Calculated properties

Calculations on a (100)-cut slab of LaAuGaAl₂ (~9 Å slab cut parallel to {100} of the tetragonal parent structure, with In occupying the outermost Al sites) with HSE yield a DOS near EF (about ±0.2 eV) of 0.388 states/eV per atom. With HSE, we obtain for a (001)-cut slab of YMnGe (slab thickness of about 14 Å, indexed in the ordered cell, Y atoms nearest the surface replaced with Ga) a DOS near EF (about ±0.2 eV) of 0.315 states/eV per atom, a spin polarization near the Fermi level of -40.67 % and a maximum local spin moment of 3.830 Bohr magnetons. Calculations on a Zr₂NiP₂(101̄0) slab (space group P6₃/mmc, hexagonal) (9.7 Å thick layer) with HSE yield a DOS near EF (about ±0.2 eV) of 0.327 states/eV per atom. With HSEsol, we obtain for an Ir₆Zn₅Ge(010) slab (space group Cmmm, orthorhombic) (6.4 Å thick layer) a DOS near EF (about ±0.2 eV) of 0.344 states/eV per atom. With GGA-PBEsol, we obtain for a TiVMoCo(110) slab (space group P4mm, tetragonal) (6.4 Å thick layer) a DOS near EF (about ±0.2 eV) of 1.329 states/eV per atom. Calculations on Hf₃S₄Te₂ (space group C2/m, monoclinic) with HSE06+D3(BJ) yield a DOS near EF (about ±0.2 eV) of 0.043 states/eV per atom. With r²SCAN+rVV10, we obtain for a CrIr(112̄0) slab (space group P6̄m2, hexagonal) (12.0 Å thick layer) (remark: doubtful: the cells may be in different spin or electronic states, so their differences needn't come from the stated change) a DOS near EF (about ±0.2 eV) of 0.968 states/eV per atom. Calculations on an Ag₃ZnIn₃(0001) slab (space group P6₃/mmc, hexagonal) (4.5 Å thick layer) with HISS (remark: doubtful) yield a DOS near EF (about ±0.2 eV) of 0.451 states/eV per atom. With LDA, we obtain for the (100) surface of ScGe2 (space group Cmcm) (3.9 Å film) a DOS near EF (about ±0.2 eV) of 0.933 states/eV per atom. With HSE, we obtain for a Ta₃Au(110) slab (space group P4/mmm, tetragonal) (9.5 Å thick layer) (remark: doubtful) a DOS near EF (about ±0.2 eV) of 0.658 states/eV per atom. Calculations on an Ir₂CoAl(112̄0) slab (space group P3m1, trigonal) (8.1 Å thick layer) with GGA-PBEsol yield a DOS near EF (about ±0.2 eV) of 1.164 states/eV per atom, a spin polarization near the Fermi level of -18.56 % and a maximum local spin moment of 1.426 Bohr magnetons. With LDA, we obtain for La₆In₂Sb (space group P6̄2m, hexagonal) a DOS near EF (about ±0.2 eV) of 1.224 states/eV per atom.